| formula | symmetry | method | result |
|---|---|---|---|
| ZnAgSr₂ | Fm3̄m | DFT-r2SCAN | unit-cell parameter a 7.783 Å; volumetric mass density 4.911 g/cc; mean nearest-neighbour (NN) spacing 3.370 Å |
| Sn₄Te₄SSe₃ | Cm | DFT (LDA) | heat of formation -0.23 eV/atom |